When Y6SiAs2Te3 (C2/m) is calculated with r²SCAN+rVV10, the elastic constant (C46) is -8.7 GPa.
We ran r2SCAN on Ta3BC2 (I4/mmm) and found that its elastic constant (C11) is 592 GPa, its elastic constant (C12) is 215 GPa, its elastic constant (C13) is 139 GPa, its elastic constant (C33) is 658 GPa, its elastic constant (C44) is 190 GPa and its elastic constant (C66) is 286 GPa.
When Bi2S2Se (Immm) is calculated with r²SCAN+rVV10, the elastic constant (C44) is 2.0 GPa, the elastic constant (C55) is 31.0 GPa and the elastic constant (C66) is 19.3 GPa.
When BaSrSn (Pnma) is calculated with r2SCAN, the elastic constant (C11) is 20.2 GPa, the elastic constant (C12) is 16.9 GPa, the elastic constant (C13) is 10.4 GPa, the elastic constant (C22) is 43.4 GPa, the elastic constant (C23) is 19.3 GPa and the elastic constant (C33) is 45.3 GPa.
We ran r2SCAN on AuC2InTi4 (P-6m2) and found that its elastic constant (C11) is 287 GPa, its elastic constant (C12) is 89.4 GPa, its elastic constant (C13) is 83.4 GPa, its elastic constant (C33) is 280 GPa and its elastic constant (C44) is 61.3 GPa.
When Mg4NSb2 (I4/mmm) is calculated with r2SCAN, the elastic constant (C11) is 96.9 GPa, the elastic constant (C12) is 58.4 GPa, the elastic constant (C13) is 43.4 GPa, the elastic constant (C33) is 121 GPa, the elastic constant (C44) is 12.5 GPa and the elastic constant (C66) is 54.2 GPa.
We ran r2SCAN on Al5LaRu (P4/mmm) and found that its elastic constant (C11) is 187 GPa, its elastic constant (C12) is 36.6 GPa, its elastic constant (C13) is 46.7 GPa, its elastic constant (C33) is 176 GPa, its elastic constant (C44) is 69.1 GPa and its elastic constant (C66) is 54.8 GPa.
When FeNbF6 (P-1) is calculated with r²SCAN+U, the elastic constant (C11) is 26.0 GPa, the elastic constant (C12) is -5.7 GPa, the elastic constant (C13) is 14.8 GPa, the elastic constant (C22) is 32.0 GPa, the elastic constant (C23) is 20.5 GPa and the elastic constant (C33) is 63.9 GPa.
When C24H27NO6 (P1) is calculated with r²SCAN+rVV10, the elastic constant (C45) is -1.5 GPa, the elastic constant (C46) is 0.7 GPa and the elastic constant (C56) is -0.8 GPa.
We ran r2SCAN on CoHf2 (Fd-3m) and found that its elastic constant (C11) is 218 GPa, its elastic constant (C12) is 103 GPa and its elastic constant (C44) is 54.6 GPa.
We ran r2SCAN on CoNa2Se2 (Ibam) and found that its elastic constant (C11) is 41.6 GPa, its elastic constant (C12) is 29.6 GPa, its elastic constant (C13) is 22.1 GPa, its elastic constant (C22) is 53.3 GPa, its elastic constant (C23) is 18.1 GPa and its elastic constant (C33) is 48.7 GPa.
We ran r²SCAN+rVV10 on C12H20O4 (P21) and found that its elastic constant (C11) is 16.9 GPa, its elastic constant (C12) is 7.0 GPa, its elastic constant (C13) is 11.0 GPa, its elastic constant (C22) is 25.5 GPa, its elastic constant (C23) is 2.2 GPa and its elastic constant (C33) is 28.5 GPa.
When Al3Ca2Pt2Sn (Cm) is calculated with r2SCAN, the elastic constant (C46) is 0.9 GPa.
We ran r²SCAN+rVV10 on CuInSTe (I212121) and found that its elastic constant (C11) is 79.8 GPa, its elastic constant (C12) is 55.6 GPa, its elastic constant (C13) is 51.3 GPa, its elastic constant (C22) is 83.9 GPa, its elastic constant (C23) is 51.9 GPa and its elastic constant (C33) is 79.3 GPa.
When S2Te5Y5 (C2/m) is calculated with r²SCAN+rVV10, the elastic constant (C44) is 21.8 GPa, the elastic constant (C55) is 24.2 GPa, the elastic constant (C66) is 50.1 GPa, the elastic constant (C15) is -4.5 GPa, the elastic constant (C25) is -0.7 GPa and the elastic constant (C35) is -3.1 GPa.
When Cr2O8TaZr (Cmmm) is calculated with r²SCAN+U, the elastic constant (C44) is 128 GPa, the elastic constant (C55) is 84.2 GPa and the elastic constant (C66) is 43.6 GPa.
We ran r2SCAN on Mg8NiZn2 (C2/m) and found that its elastic constant (C46) is 1.8 GPa.
We ran r2SCAN on KNaMg2Si4O10F2 (C2/m) and found that its elastic constant (C46) is -0.8 GPa.
We ran r2SCAN on Mg6CuIn2 (P-62m) and found that its elastic constant (C11) is 96.4 GPa, its elastic constant (C12) is 30.0 GPa, its elastic constant (C13) is 32.1 GPa, its elastic constant (C33) is 66.5 GPa and its elastic constant (C44) is 19.0 GPa.
We ran r2SCAN on Al3HfNi3Zr2 (Amm2) and found that its elastic constant (C11) is 187 GPa, its elastic constant (C12) is 134 GPa, its elastic constant (C13) is 131 GPa, its elastic constant (C22) is 245 GPa, its elastic constant (C23) is 76.2 GPa and its elastic constant (C33) is 248 GPa.
We ran r2SCAN on bismuth orthoborate (BiBO3) (Pna21) and found that its elastic constant (C11) is 62.6 GPa, its elastic constant (C12) is 6.0 GPa, its elastic constant (C13) is 26.8 GPa, its elastic constant (C22) is 84.5 GPa, its elastic constant (C23) is 21.2 GPa and its elastic constant (C33) is 77.9 GPa.
We ran r2SCAN on W5NiIr4 (P4/mmm) and found that its elastic constant (C11) is 697 GPa, its elastic constant (C12) is 112 GPa, its elastic constant (C13) is 227 GPa, its elastic constant (C33) is 551 GPa, its elastic constant (C44) is 222 GPa and its elastic constant (C66) is 93.0 GPa.
We ran r2SCAN on Ge3HfPt3Sc2 (Amm2) and found that its elastic constant (C11) is 227 GPa, its elastic constant (C12) is 134 GPa, its elastic constant (C13) is 131 GPa, its elastic constant (C22) is 240 GPa, its elastic constant (C23) is 111 GPa and its elastic constant (C33) is 256 GPa.
When Hf2ZrCo2Pd2As4 (Pm) is calculated with r2SCAN, the elastic constant (C46) is 9.0 GPa.
When As2Ba2CuO8 (C2/m) is calculated with r2SCAN, the elastic constant (C11) is 103 GPa, the elastic constant (C12) is 43.4 GPa, the elastic constant (C13) is 32.6 GPa, the elastic constant (C22) is 154 GPa, the elastic constant (C23) is 25.4 GPa and the elastic constant (C33) is 84.1 GPa.
When CuOZr6 (P-1) is calculated with r2SCAN, the elastic constant (C24) is 19.8 GPa, the elastic constant (C25) is -0.3 GPa, the elastic constant (C26) is 2.0 GPa, the elastic constant (C34) is 10.0 GPa, the elastic constant (C35) is -10.4 GPa and the elastic constant (C36) is 2.7 GPa.
When SSe2Zr (P21/m) is calculated with r²SCAN+rVV10, the elastic constant (C11) is 91.7 GPa, the elastic constant (C12) is 24.2 GPa, the elastic constant (C13) is 15.7 GPa, the elastic constant (C22) is 138 GPa, the elastic constant (C23) is 17.8 GPa and the elastic constant (C33) is 47.8 GPa.
We ran r2SCAN on Ca2Cu2HfS5 (C2/m) and found that its elastic constant (C46) is 7.8 GPa.
When AgAl2Au4Zn (R-3m) is calculated with r2SCAN, the elastic constant (C11) is 186 GPa, the elastic constant (C12) is 121 GPa, the elastic constant (C13) is 103 GPa, the elastic constant (C33) is 186 GPa, the elastic constant (C44) is 18.2 GPa and the elastic constant (C14) is -19.3 GPa.
When C11H12N2OS (P-1) is calculated with r²SCAN+rVV10, the elastic constant (C45) is 0.3 GPa, the elastic constant (C46) is -2.2 GPa and the elastic constant (C56) is 0.3 GPa.
When MgS8Ti4 (C2/m) is calculated with r2SCAN, the elastic constant (C11) is 152 GPa, the elastic constant (C12) is 35.2 GPa, the elastic constant (C13) is 21.9 GPa, the elastic constant (C22) is 150 GPa, the elastic constant (C23) is 23.0 GPa and the elastic constant (C33) is 73.8 GPa.
We ran r2SCAN on wurtzite MgO (P63mc) and found that its elastic constant (C11) is 204 GPa, its elastic constant (C12) is 104 GPa, its elastic constant (C13) is 99.1 GPa, its elastic constant (C33) is 122 GPa and its elastic constant (C44) is 65.1 GPa.